Task: estimate the RPBE ΔSCF on r2SCAN+rVV10 geometries result for a B atom (in BCl2; bonded to 2 Cl, and to 3 W of the surface) of the adsorbed product of the step BCl3 → BCl2* + Cl* on pristine tungsten (110) substrate (coverage 0.88 × 10¹⁴ cm⁻²) (remark: its lab check passed, but had no case like this; the product may have lower forms).
Answer: core-level B 1s binding energy (from the Fermi level, calibrated to one measured line) 190.04 eV

Q: What does r2SCAN ΔSCF on r2SCAN+rVV10 geometries give for a B atom (bonded to 4 H and B; 1.5 Å above the adsorbate-free surface's top heavy atom) of intact adsorbed B2H6 on clean monoclinic HfO2(001) slab (coverage 0.95 × 10¹⁴ cm⁻²) (remark: its lab check passed, but had no case like this; the surface is metastable, as it has a lower form; at best metastable, as a reacted form is lower; a bond of the surface opens)?
A: The core-level B 1s binding energy (from the vacuum level of the adsorbate-free surface, calibrated to one measured line) is 196.79 eV.

Task: estimate the r2SCAN ΔSCF on r2SCAN+rVV10 geometries result for a B atom (bonded to 4 H and B; 2.9 Å above the adsorbate-free surface's top heavy atom) of intact adsorbed B2H6 on clean β-Si3N4(0001) surface (coverage 0.67 × 10¹⁴ cm⁻²) (remark: its lab check passed, but had no case like this; the surface is metastable, as it has a lower form; at best metastable, as a reacted form is lower).
Answer: core-level B 1s binding energy (from the vacuum level of the adsorbate-free surface, calibrated to one measured line) 196.07 eV

Task: estimate the r2SCAN ΔSCF on r2SCAN+rVV10 geometries result for a B atom (in B2H3; bonded to 2 H and B, and to 2 Pt of the surface; one of 2 alike) of reacted B2H6 (split into B2H3 (on Pt) and 3 × H (on Pt)) on pristine platinum (111) substrate (coverage 0.94 × 10¹⁴ cm⁻²) (remark: its lab check passed, but had no case like this; other products may be lower).
Answer: core-level B 1s binding energy (from the Fermi level, calibrated to one measured line) 188.79 eV

Q: What does PBEsol ΔSCF on r2SCAN+rVV10 geometries give for a B atom (in BCl2; bonded to 2 Cl, and to F of the surface) of reacted BCl3 (split into BCl2F (with F from the slab, with no bond to the surface) and Cl (on Si)) on F–Si(111) (one Si–F bond per top-layer atom) (coverage 0.87 × 10¹⁴ cm⁻²) (remark: its lab check passed, but had no case like this; an idealized termination; other products may be lower)?
A: The core-level B 1s binding energy (from the vacuum level of the adsorbate-free surface, calibrated to one measured line) is 199.80 eV.

Task: estimate the RPBE ΔSCF on r2SCAN+rVV10 geometries result for a B atom (in BH2; bonded to 2 H, and to 4 Ta of the surface) of the adsorbed product of the step BH3 → BH2* + H* on pristine tantalum (110) substrate (coverage 0.81 × 10¹⁴ cm⁻²) (remark: its lab check passed, but had no case like this; the product may have lower forms).
Answer: core-level B 1s binding energy (from the Fermi level, calibrated to one measured line) 188.08 eV

Q: What does r2SCAN ΔSCF on r2SCAN+rVV10 geometries give for a B atom (in BCl2; bonded to 2 Cl, and to N and Ti of the surface) of the adsorbed product of the step BCl3 → BCl2* + Cl* on clean (100) surface of TiN (coverage 0.86 × 10¹⁴ cm⁻²) (remark: its lab check passed, but had no case like this; the product may have lower forms)?
A: The core-level B 1s binding energy (from the Fermi level, calibrated to one measured line) is 190.45 eV.

Task: estimate the r2SCAN ΔSCF on r2SCAN+rVV10 geometries result for a B atom (bonded to 3 F, and to O of the surface) of intact adsorbed BF3 on hydroxylated anatase TiO2(001) slab with 4.7 terminally bound OH per nm² of surface (coverage 0.78 × 10¹⁴ cm⁻²) (remark: its lab check passed, but had no case like this; the real surface's full reconstruction is left out).
Answer: core-level B 1s binding energy (from the vacuum level of the adsorbate-free surface, calibrated to one measured line) 199.25 eV